Calculated properties

Ga2AlB5N8 (space group R3m, rhombohedral); PET-MAD-S 1.6 (machine-learned potential); c44: 140.9 GPa; ν_H: 0.244; Vickers hardness (empirical model): 26.28 GPa
Li2SrSe2 (space group P-3m1, trigonal); MACE-MPA-0 (machine-learned potential); c44: 27.18 GPa; ν_H: 0.220; isotropic aggregate V_P: 4.475 km s⁻¹; speed of sound (shear waves, polycrystal): 2.682 km s⁻¹; θ_D from the mean sound velocity: 307.4 K
RuCuZn2 (space group Fm-3m, cubic); DFT (PBEsol); c44: 103.8 GPa; ν_H: 0.355
Ir5CoAl4 (space group P4/mmm); PET-OMat-S (machine-learned potential); c44: 135.2 GPa; ν_H: 0.292; isotropic aggregate V_P: 5.231 km s⁻¹; speed of sound (shear waves, polycrystal): 2.833 km s⁻¹; θ_D from the mean sound velocity: 394.4 K
Sr8Mg (space group I4/mmm, tetragonal); PET-MAD-S 1.6 (machine-learned potential); c44: 12.93 GPa; highest Gamma-point phonon wavenumber of the calculated cell: 121.0 cm-1; ν_H: 0.314
Al2SiS (space group I-42d, tetragonal); MACE-MPA-0 (machine-learned potential); c44: 33.86 GPa; ν_H: 0.353; isotropic aggregate V_P: 7.154 km s⁻¹; speed of sound (shear waves, polycrystal): 3.410 km s⁻¹; θ_D from the mean sound velocity: 409.1 K
Nb2W4C3N3 (space group P3m1, trigonal); SevenNet-l3i5 (machine-learned potential); c44: 92.26 GPa; ν_H: 0.352
NaGeBiTe3 (space group P3m1, trigonal); MACE-MPA-0 (machine-learned potential); c44: 16.77 GPa; ν_H: 0.279; isotropic aggregate V_P: 2.932 km s⁻¹; speed of sound (shear waves, polycrystal): 1.623 km s⁻¹; θ_D from the mean sound velocity: 170.4 K